DFT results

[r2SCAN+rVV10] a 4-atom Cu cluster on bare Ge(100), with buckled dimers (p(2×2)), lowest form found, unreacted with the surface (remark: this method missed its lab check; an atom lies within the surface; may include a change of the surface itself; includes the cost of raising sunken adatoms to the surface; includes a change of depth between the clusters): energy to detach one atom as an isolated adatom = 0.09 eV